Computed values

Q: What does r²SCAN+rVV10 give for the reaction O-H* + HfCl4 → O-HfCl3* + HCl at a full inhibitor layer of trimethoxy(propyl)silane (bound by Si(nPr)(OMe)3 + H* → SiC5H13O2* + CH4O; 2.3 per nm²) on hydroxylated ZrO₂(-111) in the monoclinic phase, with 4.5 bridging OH/nm² (A = 1.33 nm² per cell) (remark: other bonds change too)?
A: The Bader charge of the reacting O atom at the transition state is -1.34 e, the Bader charge of the reacting H atom at the transition state is 0.42 e, the Bader charge of the reacting Hf atom at the transition state is 2.57 e and the Bader charge of the reacting Cl atom at the transition state is -0.43 e.

Q: What does r²SCAN+rVV10 give for the reaction O-H* + SiMe3(NMe2) → O-SiMe3* + HNMe2 (first ligand exchange) on amorphous SiO₂ with 4.1×10¹⁴ OH/cm² (A = 1.45 nm² per surface cell) (remark: one patch of a glass that a learned potential made; the saddle covers only a later part of the step)?
A: The Bader charge of the reacting O atom at the transition state is -1.63 e, the Bader charge of the reacting H atom at the transition state is 0.40 e, the Bader charge of the reacting Si atom at the transition state is 2.99 e and the Bader charge of the reacting N atom at the transition state is -1.18 e.

Q: What does r²SCAN+rVV10 give for the reaction O-H* + HfI4 → O-HfI3* + HI at a full inhibitor layer of ethanol (bound by EtOH + OH* → C2H5O* + H2O; 5.9 per nm²), less one molecule per cell, on amorphous HfO₂ with 6.7 OH per 100 Å² of surface (A = 1.19 nm² per cell) (remark: an unconfirmed saddle; one patch of a glass that a learned potential made)?
A: The Bader charge of the reacting O atom at the transition state is -1.24 e, the Bader charge of the reacting H atom at the transition state is 0.11 e, the Bader charge of the reacting Hf atom at the transition state is 2.19 e and the Bader charge of the reacting I atom at the transition state is -0.09 e.

Q: What does r²SCAN+rVV10 give for the reaction O-H* + Ru(tmm)(CO)3 → O-Ru(CO)3(tmm·H)* (Ru(tmm)(CO)3 = tricarbonyl(trimethylenemethane)ruthenium) at a full inhibitor layer of ethanol (bound by EtOH + OH* → C2H5O* + H2O; 5.4 per nm²), less one molecule per cell, on amorphous Al₂O₃ with 7.2 OH per 100 Å² of surface (A = 1.11 nm² per cell) (remark: one patch of a glass that a learned potential made; the slab has a lower form)?
A: The Bader charge of the reacting O atom at the transition state is -1.40 e, the Bader charge of the reacting H atom at the transition state is 0.42 e, the Bader charge of the reacting Ru atom at the transition state is 1.06 e and the Bader charge of the reacting C atom at the transition state is -0.23 e.

Task: estimate the r²SCAN+rVV10 result for the reaction [C11H19O2]* + Mo(CO)6 → [C11H19O2]Mo(CO)5* + CO at a full inhibitor layer of 2,2,6,6-tetramethyl-3,5-heptanedione (enol) (bound by Hthd + NH2* → C11H19O2* + NH3; 1.7 per nm²), less one molecule per cell, on a-Si₃N₄ with 4.3 NH₂/nm² and 4.3 NH/nm² (A = 1.16 nm² per cell) (remark: one patch of a glass that a learned potential made; the reference layer relaxed to a lower form; the slab has a lower form).
Answer: Bader charge of the reacting O atom at the transition state -1.23 e, Bader charge of the reacting Mo atom at the transition state 1.48 e and Bader charge of the reacting C atom at the transition state 1.13 e

Task: estimate the r²SCAN+rVV10 result for the reaction O-H* + PH2(tBu) → O-PH(tBu)* + H2 (PH2(tBu) = (tert-butyl)phosphine) on amorphous Si2N2O with 1.7 NH2, 3.4 OH and 3.4 NH per nm² (1.18 nm² cell) (remark: one patch of a glass that a learned potential made; the slab has a lower form).
Answer: Bader charge of the reacting O atom at the transition state -1.46 e and Bader charge of the reacting P atom at the transition state 1.43 e

Task: estimate the r²SCAN+rVV10 result for the reaction O-H* + O-Hf(C5H5)(NMe2)2* → (O)2Hf(C5H5)(NMe2)* + HNMe2 (later ligand exchange; following O-H* + HfCp(NMe2)3 → O-Hf(C5H5)(NMe2)2* + HNMe2; the grafted Hf is bonded to one O and one OH of the surface) on hydroxylated h-La₂O₃(0001) with 10.0 OH/nm² (A = 1.20 nm² per surface cell).
Answer: Bader charge of the reacting O atom at the transition state -1.35 e, Bader charge of the reacting H atom at the transition state 0.53 e, Bader charge of the reacting Hf atom at the transition state 2.49 e and Bader charge of the reacting N atom at the transition state -1.21 e

Task: estimate the r²SCAN+rVV10 result for the reaction [C2H3O2]* + Ru(chd)(CO)3 → [C2H3O2]Ru(chd)(CO)2* + CO (Ru(chd)(CO)3 = tricarbonyl(1,3-cyclohexadiene)ruthenium) at a full inhibitor layer of acetic acid (bound by AcOH → C2H3O2* + ½ H2; 7.6 per nm²) on pristine Ru(0001) (A = 1.57 nm² per cell) (remark: an unconfirmed saddle).
Answer: Bader charge of the reacting O atom at the transition state -1.25 e, Bader charge of the reacting Ru atom at the transition state 0.84 e and Bader charge of the reacting C atom at the transition state 1.14 e

Task: estimate the r²SCAN+rVV10 result for the reaction O-[C4H12NSi]* + MoCl5 → O-MoCl4* + [C4H12NSi]Cl at a full inhibitor layer of bis(dimethylamino)dimethylsilane (bound by SiMe2(NMe2)2 + H* → SiC4H12N* + C2H7N; 1.4 per nm²) on Cu₂O(100) surface bearing 5.6 bridging OH groups per nm², representing the native oxide of copper (A = 1.43 nm² per cell).
Answer: Bader charge of the reacting O atom at the transition state -1.23 e, Bader charge of the reacting Si atom at the transition state 2.98 e, Bader charge of the reacting Mo atom at the transition state 1.86 e and Bader charge of the reacting Cl atom at the transition state -0.64 e

Q: What does r²SCAN+rVV10 give for the reaction O-H* + Ru(tmm)(CO)3 → O-Ru(CO)3(tmm·H)* (Ru(tmm)(CO)3 = tricarbonyl(trimethylenemethane)ruthenium) at a full inhibitor layer of 3-hexyne (bound by hexyne + H* → C6H11*; 2.7 per nm²), less one molecule per cell, on amorphous TiO2 with 4.1 OH per nm² (1.46 nm² cell) (remark: one patch of a glass that a learned potential made)?
A: The Bader charge of the reacting O atom at the transition state is -1.23 e, the Bader charge of the reacting H atom at the transition state is 0.50 e, the Bader charge of the reacting Ru atom at the transition state is 0.99 e and the Bader charge of the reacting C atom at the transition state is -0.19 e.

Task: estimate the r²SCAN+rVV10 result for the reaction O-H* + MoO2Cl2 → O-MoO2Cl* + HCl on wurtzite CoO(0001) with 5.7 bridging OH per nm² (a model of cobalt's native oxide) (1.40 nm² cell) (remark: a structure isn't fully relaxed; other bonds change too).
Answer: Bader charge of the reacting O atom at the transition state -1.26 e, Bader charge of the reacting H atom at the transition state 0.60 e, Bader charge of the reacting Mo atom at the transition state 2.59 e and Bader charge of the reacting Cl atom at the transition state -0.73 e